a freestanding (100)-oriented HfO2 thin film 6 cation layers thick, cut from the ferroelectric orthorhombic Pca2_1 phase (polarization along c, H2O adsorbed on both sides, 1 per side per 25 Å² surface cell) was studied in r²SCAN+rVV10 (remark: not checked against measurements; sensitive to the arrangement of H), where its magnitude of the vacuum-level step across the film equals 0.00 eV and its ionisation energy change ΔIE from the bare film (bulk band-edge reference, two-face average) equals -0.81 eV.
Within LDA on r²SCAN+rVV10 geometries, a slab model of the monoclinic ZrO2 (-111) surface (P21/c, free-standing, 3 cation layers) (double-sided H2O adsorption, 4 per side per 44 Å² cell) (remark: not checked against measurements; some molecules are loosely bound and turn easily; sensitive to the arrangement of H) is found to have a magnitude of the vacuum-level step across the film of 0.94 eV.